First-principles data

We ran HSE06 on ZnIn2GeO6 (R3, No. 146) and found that its volume per atom is 11.1 Å^3/atom.
When the potassium sodium titanium oxide KNaTi2O5 (Cm, No. 8) is calculated with HSE06, the calculated minimum vertical gap between the valence and conduction bands is 5.10 eV.
When RbTlC4O4 (Cm, No. 8) is calculated with r²SCAN, the calculated minimum vertical gap between the valence and conduction bands is 2.75 eV.
When Ag5Ge (R32) is calculated with GGA-PBEsol, the volume per atom is 16.7 Å^3/atom.